Calculated properties

compound  case  functional  remark  result
the gas-phase oxidative addition Ru(CH2CHCHCH2)(CO)2 + H2O → RuH(CH2CHCHCH2)(OH)(CO)2  -  ωB97M-V//ωB97X-D3(BJ)  this method missed its lab check on activation energies; part of the path wasn't followed, so the barrier may be higher  enthalpy of activation at 298 K (singlet pathway, from separated reactants) 94.6 kJ mol⁻¹
the gas-phase ligand exchange SiHCl3 + SiF4 → SiCl3F + SiHF3  -  CCSD(T)//ωB97X-D3(BJ)  not checked against measurements  enthalpy of activation at 298 K (singlet pathway, from separated reactants) 202.3 kJ mol⁻¹
gas-phase reaction Si(CH₃)(OH)₃ + H₂O → Si(OH)₄ + CH₄  -  PW6B95-D3(BJ)//ωB97X-D3(BJ)  the same calculation in ωB97M-V missed its lab check on activation energies  enthalpy of activation at 298 K (singlet pathway, from separated reactants) 151.0 kJ mol⁻¹
the gas-phase oxidative addition Ru(cod)(CO)2 + CH3OH → RuH(CH3O)(cod)(CO)2  cod: 1,5-cyclooctadiene  r2SCAN-D4//ωB97X-D3(BJ)  the same calculation in ωB97M-V missed its lab check on activation energies  enthalpy of activation at 298 K (singlet pathway, from separated reactants) 56.6 kJ mol⁻¹
the gas-phase ligand exchange RuH(O)F3 + BH3 → RuH2(O)F2 + BH2F  -  PBE0-D3(BJ)//ωB97X-D3(BJ)  not checked against measurements; a species has a lower, rearranged form  enthalpy of activation at 298 K (singlet pathway, from separated reactants) -12.6 kJ mol⁻¹
gas-phase protolytic ligand exchange between RuF₅ and (CH₃)₃CNH₂ forming Ru((CH₃)₃CNH)F₄ and HF  -  r2SCAN-D4//ωB97X-D3(BJ)  the same calculation in ωB97M-V missed its lab check on activation energies; spin-contaminated  activation enthalpy ΔH‡ at 298 K for the doublet pathway from isolated reactants -37.6 kJ mol⁻¹
gas-phase protolysis Ru(acac)2(CO)2 + N2H4 → Ru(NH2NH)(acac)(CO)2 + Hacac  Hacac: acetylacetone (enol), acac: acetylacetonate  ωB97M-V//ωB97X-D3(BJ)  this method missed its lab check on activation energies  enthalpy of activation at 298 K (singlet pathway, from separated reactants) 82.2 kJ mol⁻¹
gas-phase reaction SiH(CH₃)₃ + CH₃SH → Si(CH₃)₃(SCH₃) + H₂  -  PW6B95-D3(BJ)//ωB97X-D3(BJ)  the same calculation in ωB97M-V missed its lab check on activation energies  enthalpy of activation at 298 K (singlet pathway, from separated reactants) 176.0 kJ mol⁻¹
the gas-phase protolysis GaF3 + CH3C(O)OH → Ga(CH3C(O)O)F2 + HF  -  r2SCAN-D4//ωB97X-D3(BJ)  the same calculation in ωB97M-V missed its lab check on activation energies; the saddle lies below the separated products  enthalpy of activation at 298 K (singlet pathway, from separated reactants) -78.3 kJ mol⁻¹
gas-phase ligand exchange SiH(N(CH3)2)3 + Zn(C2H5)2 → SiH(CH2CH3)(N(CH3)2)2 + Zn(N(CH3)2)(C2H5)  -  PW6B95-D3(BJ)//ωB97X-D3(BJ)  not checked against measurements  enthalpy of activation at 298 K (singlet pathway, from separated reactants) 75.4 kJ mol⁻¹
gas-phase ligand exchange PtH2(CH3)Cp + SiH4 → PtH3Cp + SiH3CH3  -  ωB97M-V//ωB97X-D3(BJ)  not checked against measurements; part of the path wasn't followed, so the barrier may be higher; a far lower saddle may exist  enthalpy of activation at 298 K (singlet pathway, from separated reactants) 177.1 kJ mol⁻¹
gas-phase reaction W(CH₃)₆ + HI → W(CH₃)₅I + CH₄  -  PBE0-D3(BJ)//ωB97X-D3(BJ)  the same calculation in ωB97M-V missed its lab check on activation energies  enthalpy of activation at 298 K (singlet pathway, from separated reactants) 30.5 kJ mol⁻¹